First-principles data

Co2TeO3Cl2, 2D sheet
functional: PBEsol
cell parameter a: 4.921 Å
lattice constant b: 6.407 Å
vertical distance between the top and bottom atoms: 8.402 Å